{"compound": "Si", "system": "O_i–N_i, charge +1", "method": "r²SCAN", "remark": "such values missed their lab check; one k-point can split like atoms by about 0.3 eV; the frozen core may make Si's shifts 10 to 20% too large", "initial-state Si 2p binding-energy shift from the perfect crystal (mean over 2 atoms 1.3 Å from the defect's centre) [eV]": 1.54, "initial-state Si 2p binding-energy shift from the perfect crystal (one atom 3.0 Å from the defect's centre, the lower in value of 2 sorts there) [eV]": 0.70, "initial-state Si 2p binding-energy shift from the perfect crystal (one atom 3.0 Å from the defect's centre, the higher in value of 2 sorts there) [eV]": 1.37, "initial-state Si 2p binding-energy shift from the perfect crystal (mean over 4 atoms 3.1 Å from the defect's centre) [eV]": 0.18, "initial-state Si 2p binding-energy shift from the perfect crystal (mean over 2 atoms 4.0 Å from the defect's centre) [eV]": 0.36, "initial-state Si 2p binding-energy shift from the perfect crystal (mean over 2 atoms 4.1 Å from the defect's centre, the lower in value of 2 sorts there) [eV]": 0.07}